DFT results

C11b TaNi2, biaxially strained by +2.25% in the (100) plane, cell otherwise fixed | MACE-MPA-0 (machine-learned potential) | lowest zone-center optical phonon frequency (negative if imaginary): 133.6 cm^-1
orthorhombic ordered Mg0.5Zn0.5O (#65), biaxially strained by +1.6% in the (001) plane, cell otherwise fixed | PBE+D3 | lowest zone-center optical phonon frequency (negative if imaginary): 43.08 cm^-1